Simulation summary

Crystal	System	Method	Remark	EB(Ga 2p3/2) (adsorbate-free surface E_vac = 0, calibrated to one experimental line) [eV]
InGaZnO₄ (amorphous, 6.9 surface OH per nm²)	surface Ga atom (bonded to 3 O, and to C of the adsorbate; 1.1 Å below the adsorbate-free surface's top heavy atom) beside intact adsorbed CF2, adsorbate coverage of 0.86 per nm²	PBEsol ΔSCF on r2SCAN+rVV10 geometries	its lab check passed, but had no case like this; one small patch, and a learned potential made the glass; the surface is metastable, as it has a lower form; its calibration, in a metal, may not carry over; a bond of the surface opens	1121.90